Computed values

crystal & symmetry & method & E$_{mix}$ (ref. Li$_{3}$SbS$_{4}$ and Li$_{3}$SbSe$_{4}$, both I$\bar{4}$2m) [meV/atom] \\
\hline
orthorhombic Li$_{3}$SbSe$_{2}$S$_{2}$ & Fmm2 & vdW-DF3-opt2 & 2.424 \\